{"formula": "Y5AsS4", "sg": "Immm", "xc": "G₀W₀@r²SCAN", "inelastic lifetime τ of 2 eV electrons in the G0W0 approximation [fs]": 5.6, "G0W0 electron inelastic mean free path at 2 eV [nm]": 3.6, "G0W0 electron inelastic mean free path at 5 eV [nm]": 0.8, "hot-hole lifetime at 2 eV (G0W0) [fs]": 5.2, "inelastic scattering length of holes at 2 eV in the G0W0 approximation [nm]": 2.63}
{"formula": "Ti3SnN", "sg": "Cmcm", "xc": "r2SCAN", "phonon-limited resistivity along the most conductive direction at 300 K [uOhm cm]": 25.90}
{"formula": "Ba3La4O9", "sg": "R3", "xc": "PBE0", "remark": "without LO-TO splitting", "highest optical phonon frequency at Γ [cm^-1]": 601}
{"formula": "zirconium nickel phosphide Zr₂Ni₂P₃", "sg": "C2/m", "xc": "r2SCAN", "net spin moment [μB per atom]": 0.00}
{"formula": "dithallium tritelluride", "sg": "C2/c", "case": "(001) surface plane", "xc": "r2SCAN", "specific surface energy [J m⁻²]": 0.18}
{"formula": "Ga₄SnSb₂Te", "sg": "I-42m", "xc": "Boltzmann equation in r²SCAN+rVV10", "off-diagonal fraction κ_OD/κ_L at 300 K (BTE, r2SCAN) [%]": 1.04, "κ_L anisotropy (max/min) at 300 K from the r²SCAN phonon BTE": 1.12, "κ_lat along the lowest-conductivity axis (T = 300 K, BTE, r²SCAN) [W/m-K]": 13.39, "mean relative phonon linewidth at 300 K (BTE, r2SCAN) [%]": 0.74, "mean κ_lat at T = 300 K obtained by solving the phonon Boltzmann equation with r2SCAN force constants [W/m-K]": 14.43, "r²SCAN+rVV10 κ_l,avg at T = 300 K and grain size d = 20 nm [W/m-K]": 2.83}
{"formula": "CuAl₂AsSe₂", "sg": "I-4m2", "xc": "r²SCAN+rVV10", "lattice thermal conductivity along the most conductive direction at 300 K (BTE, r2SCAN) [W/m-K]": 10.69}
{"formula": "KSb₂Se₄", "sg": "P-1", "xc": "HSE06", "calculated direct band gap [eV]": 2.01}
{"formula": "FeSi-type ruthenium monosilicide", "xc": "Boltzmann equation in r²SCAN", "off-diagonal fraction κ_OD/κ_L at 300 K (BTE, r2SCAN) [%]": 1.05, "κ_L anisotropy (max/min) at 300 K from the r²SCAN phonon BTE": 1.00, "κ_lat along the lowest-conductivity axis (T = 300 K, BTE, r²SCAN) [W/m-K]": 16.03, "mean relative phonon linewidth at 300 K (BTE, r2SCAN) [%]": 0.65, "mean κ_lat at T = 300 K obtained by solving the phonon Boltzmann equation with r2SCAN force constants [W/m-K]": 16.03, "mean phonon thermal conductivity κ_ph at 300 K and 50 nm grain size calculated with the r2SCAN functional [W/m-K]": 7.4}
{"formula": "NaSbTe₂", "sg": "R-3m", "xc": "r²SCAN+rVV10", "compression modulus [GPa]": 34}
{"formula": "Ba₅SiI₄", "sg": "I4/m", "xc": "r2SCAN", "transport spin polarization (negative if minority spins dominate) [%]": 0.00, "min. plasma freq. over all directions [eV]": 2.54, "ħω_p (largest principal component) [eV]": 3.13, "ρλ product [10⁻¹⁶ Ω m²]": 35.3, "ρλ along the best axis [10⁻¹⁶ Ω m²]": 28.1, "ρ_0λ along the worst transport axis [10⁻¹⁶ Ω m²]": 40.4}
{"formula": "Mg-Au-In compound MgAu₄In", "sg": "Cmmm", "xc": "r²SCAN, with independent particles", "film extinction coefficient at 248 nm": 1.83, "real part of the film's complex refractive index at 248 nm": 1.19}
{"formula": "Sc3Sb2Se", "sg": "Immm", "xc": "PBEsol", "G [GPa]": 44, "elastic modulus [GPa]": 111}
{"formula": "iridium antimonide IrSb₂", "sg": "P2₁/c", "xc": "HSE06", "calculated direct band gap [eV]": 1.07}
{"formula": "Hf5BSb3", "sg": "P63/mcm", "xc": "r2SCAN", "G [GPa]": 80, "elastic modulus [GPa]": 200}
{"formula": "Sc2GeTe4", "sg": "R-3m", "xc": "r²SCANh", "calculated direct band gap [eV]": 1.61, "calculated band gap with SOC [eV]": 1.32, "crystallographic density D_x [g/cm3]": 5.32, "energy relative to the most stable decomposition products [meV/atom]": 85}